Computed values

clean (111) surface of copper, surface Cu atom (bonded to 9 Cu, and to F of the adsorbate; level with the adsorbate-free surface's top heavy atom; one of 5 alike) beside intact adsorbed SnF4, coverage 1.14 per nm² by PBEsol ΔSCF on r2SCAN+rVV10 geometries (remark: its lab check passed, but had no case like this; partly dissociated, with a bond stretched by over 18%) -> EB(Cu 2p3/2) (EF = 0, calibrated to one experimental line) 932.39 eV, Cu 2p3/2 CLS relative to the substrate component -0.42 eV